compound; symmetry; system; method; result
CuAu-I ordered In0.5Ga0.5As; P-4m2, tetragonal; ε_biax = +1.5% in the (001) plane, all other strains zero; GGA-PBE; "mean distance to the closest neighbouring atom 2.583 Å; distance from indium to the closest atom in its first coordination shell 2.675 Å; first-shell In bond distance (max.) 2.675 Å"
ordered Cd0.5Zn0.5O; P4/mmm, tetragonal; cell parameters taken from MgZnO2; GGA-PBE; "mean distance to the closest neighbouring atom 2.145 Å; average distance from the Cd site to its 6 nearest neighbors 2.148 Å"
NaSi2N3; Cmc2_1, orthorhombic; -2.4% strain along [010], no Poisson relaxation; GGA-PBEsol; "mean distance to the closest neighbouring atom 1.814 Å; distance from silicon to the closest atom in its first coordination shell 1.677 Å; first-shell Si bond distance (max.) 1.759 Å"
tetragonal BaO2; I4/mmm; +2% biaxial strain in the (110) plane, other dimensions held; GGA-PBE; "mean distance to the closest neighbouring atom 1.929 Å; distance from barium to the closest atom in its first coordination shell 2.778 Å; first-shell Ba bond distance (max.) 2.866 Å"
SrSnO3; P4/mmm, tetragonal; cell parameters taken from SrTiO3; GGA-PBEsol; "mean distance to the closest neighbouring atom 2.107 Å; average distance from the Sn site to its 6 nearest neighbors 1.947 Å"
ZrSiC2; P63mc; on the lattice of TiSiC2; GGA-PBE; "mean distance to the closest neighbouring atom 1.902 Å; average distance from the Zr site to its 4 nearest neighbors 2.076 Å"
CSi3; R3m, rhombohedral; ε_biax = +2.4% in the (0001) plane, all other strains zero; GGA-PBE; "mean distance to the closest neighbouring atom 2.058 Å; distance from silicon to the closest atom in its first coordination shell 1.937 Å; first-shell Si bond distance (max.) 2.377 Å"
BaFe2P2I2; Immm, orthorhombic; +1% strain along [100], no Poisson relaxation; GGA-PBEsol; "mean distance to the closest neighbouring atom 2.390 Å; distance from phosphorus to the closest atom in its first coordination shell 2.093 Å; first-shell P bond distance (max.) 2.093 Å"
Zn2ScAl3O8; Cm, monoclinic; cell parameters taken from Zn2GaAl3O8; GGA-PBEsol; "mean distance to the closest neighbouring atom 1.882 Å; average distance from the Sc site to its 5 nearest neighbors 1.961 Å"
siderite (FeCO3); R-3c, rhombohedral; sheared by +2.25% between the [1-100] and [0001] axes; GGA-PBEsol; "mean distance to the closest neighbouring atom 1.455 Å; distance from iron to the closest atom in its first coordination shell 2.092 Å; first-shell Fe bond distance (max.) 2.127 Å"
ordered Ge0.5Si2.5C; Pmm2, orthorhombic; ε_biax = +1% in the (001) plane, all other strains zero; GGA-PBE; "mean distance to the closest neighbouring atom 2.125 Å; distance from silicon to the closest atom in its first coordination shell 2.007 Å; first-shell Si bond distance (max.) 2.328 Å"
TaWSe4; -; ultrathin sheet; GGA-PBEsol; "mean distance to the closest neighbouring atom 2.542 Å; out-of-plane distance between the outermost atoms 3.386 Å; lattice parameter along the a axis 3.356 Å; lattice parameter b 5.815 Å; average distance from the Se site to its 3 nearest neighbors 2.556 Å"
MoSSe; -; ultrathin sheet, biaxially strained in plane by +2%; GGA-PBEsol; "mean distance to the closest neighbouring atom 2.444 Å; out-of-plane distance between the outermost atoms 3.455 Å; distance from sulfur to the closest atom in its first coordination shell 2.395 Å; first-shell S bond distance (max.) 2.410 Å"
tetragonal SrTiO3; I4/mcm; +2% uniaxial strain along [001], other dimensions held; GGA-PBEsol; "mean distance to the closest neighbouring atom 2.096 Å; distance from oxygen to the closest atom in its first coordination shell 1.952 Å; first-shell O bond distance (max.) 1.991 Å"
ordered Hf0.4Ti0.6N; R-3m, rhombohedral; +2% strain along [0001], no Poisson relaxation; GGA-PBEsol; "mean distance to the closest neighbouring atom 2.167 Å; distance from titanium to the closest atom in its first coordination shell 2.133 Å; first-shell Ti bond distance (max.) 2.179 Å"
CuCo5S8; F-43m, cubic; ε_biax = +1% in the (111) plane, all other strains zero; GGA-PBEsol; "mean distance to the closest neighbouring atom 2.183 Å; distance from copper to the closest atom in its first coordination shell 2.216 Å; first-shell Cu bond distance (max.) 2.218 Å"
Nb5MoC3N3; P3m1, trigonal; ε_biax = +1.5% in the (0001) plane, all other strains zero; r²SCAN; "mean distance to the closest neighbouring atom 2.206 Å; distance from niobium to the closest atom in its first coordination shell 2.179 Å; first-shell Nb bond distance (max.) 2.335 Å"
Sc2InHf2N5; R-3m, rhombohedral; +2% strain along [11-20], no Poisson relaxation; GGA-PBE; "mean distance to the closest neighbouring atom 2.275 Å; distance from scandium to the closest atom in its first coordination shell 2.268 Å; first-shell Sc bond distance (max.) 2.300 Å"
ordered MoSe0.5S1.5; -; ultrathin sheet, biaxially strained in plane by +1.6%; LDA; "mean distance to the closest neighbouring atom 2.403 Å; out-of-plane distance between the outermost atoms 3.219 Å; distance from molybdenum to the closest atom in its first coordination shell 2.378 Å; first-shell Mo bond distance (max.) 2.509 Å"
BiVSi2S2; P4mm, tetragonal; cell parameters taken from ScVSi2S2; GGA-PBE; "mean distance to the closest neighbouring atom 2.460 Å; average distance from the Bi site to its 9 nearest neighbors 2.848 Å"
FeAsS; P21/c; +6.75% shear strain between [100] and [010]; GGA-PBEsol; "mean distance to the closest neighbouring atom 2.206 Å; distance from sulfur to the closest atom in its first coordination shell 2.132 Å; first-shell S bond distance (max.) 2.427 Å"
Pb2Si4CGe5; P3m1, trigonal; cell parameters taken from Sn2Si4CGe5; GGA-PBE; "mean distance to the closest neighbouring atom 2.335 Å; average distance from the Pb site to its 4 nearest neighbors 2.650 Å"
ScInN2; R-3m; -2.25% uniaxial strain along [0001], other dimensions held; GGA-PBEsol; "mean distance to the closest neighbouring atom 2.245 Å; distance from nitrogen to the closest atom in its first coordination shell 2.226 Å; first-shell N bond distance (max.) 2.302 Å"
HfZr3CN3; R3m, rhombohedral; ε_biax = +2.4% in the (0001) plane, all other strains zero; GGA-PBE; "mean distance to the closest neighbouring atom 2.319 Å; distance from nitrogen to the closest atom in its first coordination shell 2.298 Å; first-shell N bond distance (max.) 2.412 Å"